First-principles data

When gaseous SnMeCl (name: chloro(methyl)tin) is calculated with binary-encounter-Bethe (BEB) theory on Hartree-Fock orbitals with an ωB97M-V threshold (remark: not checked against measurements), the electron collisional ionisation rate coefficient in a Maxwellian plasma with kT_e = 2 eV is 4.7e-16 m³/s, the electron collisional ionisation rate coefficient in a Maxwellian plasma with kT_e = 3 eV is 3.3e-15 m³/s, the electron collisional ionisation rate coefficient in a Maxwellian plasma with kT_e = 5 eV is 1.9e-14 m³/s and the electron collisional ionisation rate coefficient in a Maxwellian plasma with kT_e = 10 eV is 8.6e-14 m³/s.
We ran RPBE + defect scattering theory on substitutional phosphorus on the silicon site in dinickel silicide (space group Pnma) (remark: not checked against measurements) and found that its orientationally averaged specific residual resistivity (dilute limit) is 3.97 μΩ cm per at.%.
We ran DD-r2SCAN on substitutional sodium on the gallium site in α-gallium nitride (ground-state configuration in each charge state) (remark: not checked against measurements) and found that its relaxation volume of the defect with charge 0 is 8.7 Å³, its strain derivative of the formation energy in charge state 0 under tensile biaxial strain in the (001) plane is -170 meV/% and its ∂E_form/∂ε for [100] uniaxial loading with free lateral relaxation, tensile strain positive, charge 0 is -57 meV/%.
When the gas-phase reaction [Sr(OMe)2]2 → 2 Sr(OMe)2 is calculated with a collision-limit estimate on ωB97M-V//PBE0-D3(BJ) (remark: not checked against measurements), the upper-bound log10 k(p→∞) at 200 °C, with k in s⁻¹ is -6.3, the upper-bound log10 k(p→∞) at 300 °C, with k in s⁻¹ is -1.7 and the upper-bound log10 k(p→∞) at 400 °C, with k in s⁻¹ is 1.5.
When the barium niobium oxide Ba₂Nb₅O₉ (space group P4/mmm) (crystal structure from r2SCAN) is calculated with LAK + Boltzmann transport with a constant mean free path (remark: the same calculation in r2SCAN missed its lab check; so anisotropic that a polycrystal's value can lie far from the mean), the apparent Hall density at T = 295 K based on the magnitude of the average R_H is 1.80 ×10²² cm⁻³ and the Hall mobility per nanometre of carrier mean free path (T = 295 K) is 1.12 cm²/Vs.
We ran B2GP-PLYP-D3(BJ)//ωB97X-D3(BJ) on gaseous SnOF (name: fluorooxotin) (remark: not checked against measurements) and found that its vertical IE is 10.67 eV, its electron affinity (vertical) is 2.92 eV, its adiabatic EA is 3.20 eV and its negative-ion vertical detachment energy is 3.53 eV.
When one impact of a neutral 25 eV Ar atom on monolayer of MoS2 (incident along the normal, aimed at a point 0.1 Å from the middle of the widest gap between the top atoms, on a line that passes 1.73 Å from S at the top and 1.87 Å from S at the top, slab at 0 K, at the moment of the greatest force on the projectile) is calculated with PBEsol on r2SCAN geometries (remark: not checked against measurements; one trajectory, not a mean), the relative potential energy (reference: substrate at rest, projectile far from the surface) is 10.01 eV.
When an O atom (bonded to 3 Ga; 2.71 Å from the defect) at an O vacancy holding one H (charge -1; as H on metal; the missing O was bonded to 4 Ga; nearest metals Ga at 1.7 Å, Ga at 2.0 Å, Ga at 2.2 Å, Ga at 2.2 Å and Ga at 3.3 Å) in amorphous In-Ga oxide (In:Ga = 1:2) is calculated with r2SCAN (remark: not checked against measurements; a learned potential made the glass; it may ionize in a larger cell; metals trap two of the electrons, and in HSE06 such forms are almost never as stable as charge +1; without the cell's charged background, about 0.2 eV higher per unit of positive charge; with the core hole its sign may differ), the initial-state ΔBE(O 1s) vs. the O mean in the defect-free film is 0.45 eV and the ΔE_B(O 1s, initial state) with respect to the same site in the defect-free cell is 0.40 eV.
We ran r2SCAN ΔSCF on r2SCAN+rVV10 geometries on a Hf atom (in C3H8HfN; bonded to N, and to 3 O of the surface) of the adsorbed product of the step O-H* + (O)2Hf(NEtMe)2* → (O)3Hf(NEtMe)* + HNEtMe (earlier: Hf(NEtMe)4 binds at O-H and loses NEtMe as HNEtMe, then the grafted group loses NEtMe as HNEtMe to another O-H) on hydroxylated α-Al₂O₃(0001) slab carrying 15.3 bridging OH groups per square nanometer of surface (θ = 0.73 nm⁻²) (remark: its lab check passed, but had no case like this; its calibration, in a metal, may not carry over; the product may have lower forms; less sure for a transition metal in a compound) and found that its Hf 4f7/2 binding energy (referenced to the vacuum level of the adsorbate-free surface, calibrated to one measured line) is 19.61 eV.
When substitutional bromine on the oxygen site in α-quartz silica is calculated with r2SCAN with HSE06 band edges (remark: a charge may not be stable; the host's gap may be too narrow; the carriers probably lie mostly on the host's atoms; this method missed its lab check), the (+/0) donor level above the valence band is 5.41 eV, the (+/0) donor level below the conduction band is 2.38 eV, the (0/−) acceptor level above the valence band is 5.48 eV and the (0/−) acceptor level below the conduction band is 2.31 eV.
When diffusion of the Ge_{Si}-V_{Si} complex in fluorite-type cobalt disilicide (path: the lowest for long-range travel) is calculated with RPBE (remark: a rival form or path lies close; not checked against measurements), the migration volume (positive if pressure raises the barrier) is 2.3 Å³, the lowest slope of migration energy vs. tensile biaxial strain in the (001) plane among hop orientations is -111 meV/%, the strain derivative of the migration barrier for biaxial strain in the (001) plane (tensile positive), maximum over orientations is 44 meV/%, the minimum strain derivative of the migration barrier over orientations, uniaxial stress along [100] (tensile strain positive) is -44 meV/% and the (∂E_m/∂ε)_max over orientations, uniaxial stress along [100], tension positive is 51 meV/%.
We ran BEEF-vdW on rev-vdW-DF2 geometries on an ordered monolayer of the thiol C11H22S (R-SH → RS* + H*, R = undec-10-enyl, H* on a surface anion) on bare monoclinic WO3(001) (1.84 molecules per nm², 1 per cell) (remark: this kind of calculation missed its lab check; such changes were mostly too negative; protons moved, so the layer isn't quite the equation's product) and found that its WF shift vs. uncoated substrate (flat-band vacuum-level step) is -1.14 eV.
When the reaction Si-N + H2 → Si-H + H-N of one molecule with one Si-N bond in a-SiN:H with 20 at.% H (Si₄₄N₆₂H₂₆ model) (single reaction site chosen for low E_product, 1.78 Å bond, first shell of attacked Si: 4 N, of leaving N: 3 Si, θ at N = 124° and 124° relative to the bond) is calculated with r2SCAN+rVV10 (remark: the glass is a bond-switching model), the zero-point energy correction to the pre-reaction complex energy (relative to the free gas and the empty glass) is 0.12 eV and the zero-point energy correction to the reaction energy (relative to the free gas and the empty glass) is 0.29 eV.
When the aqueous cleavage of the Si-O bond of Si(OH)-O at a corner of the cage Si4O6, whose other corners bear H (a cluster model of SiO2) by OH⁻ (associative attack at 1 molar etchant, with 3 more water molecules included explicitly) is calculated with PBE0-D3(BJ)/SMD//B3LYP-D4 (remark: this method missed its lab check), the relative Gibbs energy of the pre-reactive complex (25 °C, separated reactants as zero) is -34.9 kJ/mol, the first transition-state Gibbs energy referenced to infinitely separated reactants (silicon–oxygen bond formation and 2 hydrogen transfers, 25 °C) is 29.6 kJ/mol, the ΔG_IM relative to the sum of the isolated reactants (adduct intermediate, T = 25 °C) is -19.6 kJ/mol, the ΔG‡(TS2) with respect to the separated reactants for Si–O bond scission at 25 °C is -12.2 kJ/mol and the ΔG(separated reactants → product complex) at 25 °C is -98.1 kJ/mol.
We ran r2SCAN on silicon carbide (space group P6₃mc) (4H, uniaxial compressive stress along [0001]) and found that its Young's modulus E in the linear elastic regime is 570 GPa.
We ran ωB97M-V//ωB97X-D3(BJ) on gaseous SiMe3(OAc) (name: (acetato)trimethylsilane) (remark: the ion is at best metastable) and found that its C 2p weight in the excess-electron MO of the relaxed anion is 47 %, its O 2p weight in the excess-electron MO of the relaxed anion is 28 %, its C 2s weight in the excess-electron MO of the relaxed anion is 8 %, its H 1s weight in the excess-electron MO of the relaxed anion is 7 %, its residual weight of the relaxed anion's extra-electron orbital after projecting out the occupied free-atom shells is 6 % and its r_rms of the extra electron's orbital in the relaxed anion is 1.8 Å.
When gaseous Y(SH)⁻ (doublet, anion of: (sulfanyl)yttrium) is calculated with ωB97X-D3(BJ), the harmonic wavenumber of normal mode 1 of 3 in order of increasing frequency is 250 cm⁻¹, the harmonic wavenumber of normal mode 2 of 3 in order of increasing frequency is 395 cm⁻¹ and the harmonic wavenumber of normal mode 3 of 3 in order of increasing frequency is 2612 cm⁻¹.
When the gas-phase protolysis Ni(tmeda)Cl2 + HI → Ni(tmeda)ClI + HCl (tmeda: tetramethylethylenediamine) is calculated with PW6B95-D3(BJ)//ωB97X-D3(BJ) (remark: the same calculation in ωB97M-V missed its lab check on transition metals' reaction enthalpies), the ΔH_r(T = 298 K) is -17.8 kJ/mol.
We ran LDA on antipolar orthorhombic (Pbca) ZrO₂ co-doped with 6.25 cat.% Ga and 6.25 cat.% Ta (zero stress, one Zr₂₈Ga₂Ta₂O₆₄ special quasirandom structure (SQS)) (remark: not checked against measurements) and found that its energy referenced to the polar Pca21 structure is 0.4 meV per formula unit.
When CF⁻ formation from C₂F₃ by gas-phase DEA with loss of neutral CF₂ (parent molecule: trifluorovinyl radical) is calculated with r2SCAN-D4//ωB97X-D3(BJ) (remark: not checked against measurements), the minimum energy thermochemically required for the reaction at 0 K is 2.47 eV.
We ran r2SCAN-D4/SMD//B3LYP-D4 on the aqueous cleavage of the Si-O bond of SiH(SiH3)2-OH (a cluster model of silicon) by HF with H3O⁺ (1 M pre-complexed etchant, +3 explicit H2O, associative route) (remark: this method missed its lab check; the change with temperature is unreliable) and found that its log10 of the per-bond transition state theory rate in s⁻¹ at 80 °C with 1 M preformed etchant complex is 4.8.
We ran LAK on r2SCAN geometries on an O atom (bonded to 1 In and 3 Zn; 3.44 Å from the defect) at an O vacancy holding two H (charge 0; as two H on metals; the missing O was bonded to 1 In and 3 Zn; nearest metals Zn at 2.1 Å, Zn at 2.1 Å, Zn at 2.3 Å, In at 2.3 Å and Zn at 3.2 Å) in amorphous In-Zn oxide (In:Zn = 1:3) (remark: such values missed their lab check; a learned potential made the glass) and found that its ¹⁷O quadrupole coupling C_Q (eQV_zz/h) is 3.42 MHz.
We ran harmonic transition-state theory on r2SCAN+rVV10//rev-vdW-DF2 on the dissociation of adsorbed Ir(C₂H₅)F₅ into adsorbed Ir(C₂H₄)F₅ and H on the Al/Ir-terminated IrAl(110) surface (remark: the same calculation in rev-vdW-DF2 missed its lab check on barriers; the path may rise further; only an estimate, as no saddle converged; further bonds break past the saddle) and found that its log10(k_1/s⁻¹), forward step, T = 200 °C is 11.1, its log10(k_1/s⁻¹), forward step, T = 300 °C is 11.1, its log10(k_1/s⁻¹), forward step, T = 400 °C is 11.1 and its 300 °C reverse rate constant per site at unit coverages, log10(k/s⁻¹) is 5.3.
When an O atom (bonded to 2 In and 1 Ga; 2.61 Å from the defect) at interstitial H (charge -1; as a hydroxyl; nearest metals In at 2.5 Å, Ga at 2.5 Å, Ga at 2.6 Å, Zn at 2.6 Å and In at 3.1 Å) in low-density a-InGaZnO₄ (ρ = 5.53 g/cm³) is calculated with HSE06 on r2SCAN geometries (remark: such values missed their lab check; a learned potential made the glass; metals trap two of the electrons, and in HSE06 such forms are almost never as stable as charge +1; includes a lasting rearrangement of the glass), the ¹⁷O quadrupole coupling C_Q (eQV_zz/h) is 5.44 MHz.
We ran r2SCAN-D4//ωB97X-D3(BJ) on the gas-phase ion-pair formation e⁻ + Ru(EtCp)Me(CO)2 → RuMe(CO)2⁺ + EtCp⁻ + e⁻ (remark: not checked against measurements) and found that its minimum energy thermochemically required for the reaction at 0 K is 9.67 eV.
When 2L WS₂ (R-type, AbA BcB → AbA CaC sliding) (stacking notation starts at the bottom, capitals mark anions) is calculated with rev-vdW-DF2 (remark: not checked against measurements), the in-plane lattice constant held at the single-layer value is 3.170 Å, the change in the electrostatic potential step (top vacuum minus bottom vacuum) is 122.4 mV, the magnitude of ΔP_2D/2 on switching (out-of-plane dipole per unit area) is 0.542 pC/m, the C11 component of the monolayer's 2D stiffness tensor is 150.3 N/m and the C12 component of the monolayer's 2D stiffness tensor is 31.2 N/m.
We ran LAK on S-MgCuAl₂ (remark: not checked against measurements) and found that its ρλ along the a axis at constant λ is 11.2 ×10⁻¹⁶ Ω m², its product of bulk resistivity and electron mean free path for current along b, with constant mean free path is 16.3 ×10⁻¹⁶ Ω m², its c-axis ρ₀λ figure of merit in the constant-mean-free-path approximation is 10.4 ×10⁻¹⁶ Ω m² and its direction-averaged ρ₀λ product (constant mean free path approximation) is 12.2 ×10⁻¹⁶ Ω m².
We ran DD-PBE0 on HSE06 geometries on hydrogen at an interstitial site in beta-silicon nitride (space group P6₃/m) (charge 0, spin 1/2, about C3h symmetry, nucleus: Si with 4 N at 1.73 to 1.74 Å, 3.96 Å from the atom with the most spin, mean of 6 alike) (remark: this charge is never the stable one; the isotropic part lacks core polarization) and found that its isotropic hyperfine constant a(²⁹Si) is 0.44 MHz and its anisotropic HF interaction constant b for ²⁹Si (defined by A∥ = a + 2b) is -0.21 MHz.
We ran r2SCAN on an interstitial Zn atom in fluorinated silicate glass (SiOF) containing 7% F (charge state 0, ground-state site in each structural model, averaged over models) (remark: this method missed its lab check; the glass is a bond-switching model) and found that its nearest-neighbour distance from Zn is 3.13 Å.
When a neutral Ar atom interacting with a neutral Xe atom in vacuum (ΔE = E_pair − ΣE_atom, lowest electronic state identified) is calculated with scalar-relativistic LDA (remark: the same calculation in r2SCAN missed its lab check on noble gases' repulsion below 80 eV), the interaction energy at a separation of 1.2 Å is 92.29 eV, the interaction energy at a separation of 1.3 Å is 65.02 eV, the interaction energy at a separation of 1.4 Å is 46.49 eV, the interaction energy at a separation of 1.5 Å is 34.10 eV, the interaction energy at a separation of 1.6 Å is 25.47 eV and the interaction energy at a separation of 1.8 Å is 14.34 eV.
We ran r2SCAN+rVV10 + harmonic transition-state theory on rescaled r2SCAN geometries and vibrations on bromine interstitial migration in copper dialuminide (space group I4/mcm) (parallel to [001] (fastest direction), Br₂ pressure of 1 bar, dilute-solution approximation, ignoring compound precipitation) (remark: not checked against measurements; the small cell strains the interstitial, raising its energy; the small cell strains the saddle, raising its energy; the whole cell distorts at a saddle, so it may depend much on the cell's size; one saddle of the network is mostly a move of host atoms, with an assumed prefactor; one hop wasn't confirmed by a DFT saddle, so a barrier may be higher) and found that its log₁₀ of the permeability Φ (atoms m⁻¹ s⁻¹) at 100 °C is -32.8, its log₁₀ of the permeability Φ (atoms m⁻¹ s⁻¹) at 400 °C is -10.2 and its log₁₀ of the permeability Φ (atoms m⁻¹ s⁻¹) at 800 °C is 0.3.
When oxygen vacancy near the SiO₂/GaN(11̄00) interface (3.5 Å deep in amorphous SiO₂ from interface 2, site coordinated to 2 Si, E_F = 0 measured from the GaN VBM, molecular O₂ reference) is calculated with HISS (remark: one site in one model; not checked against measurements), the defect formation energy in charge state +2 is 1.33 eV, the defect formation energy in charge state +1 is 4.34 eV and the defect formation energy in charge state 0 is 6.47 eV.